According to DFT-r2SCAN, RbVO2 (space group R-3m) has an average volume per atom of 13 Å³ per atom.

According to DFT-PBEsol, Ru5ZnAl7 (space group I4mm) has an average volume per atom of 13 Å³ per atom.

At the DFT-r2SCAN level, Sc2MgZrAs4 (space group I4/mmm) shows an average volume per atom of 21 Å³ per atom.

At the DFT-r2SCAN level, BaOsF6 (space group R-3) shows an average volume per atom of 14 Å³ per atom.